DFT results

r2SCAN+rVV10 gives monoclinic NaNpI4 (C2/m) a ΔHf of -1.40 eV per atom.
r²SCAN predicts that rhombohedral Li(O2)4 (R-3m) has a ΔHf of -0.31 eV per atom.
r²SCAN gives cubic Cu4AuSn (F-43m) a ΔHf of 0.03 eV per atom.
r2SCAN+rVV10 gives RbPbLaCl6 (P-31c) a ΔHf of -2.20 eV per atom.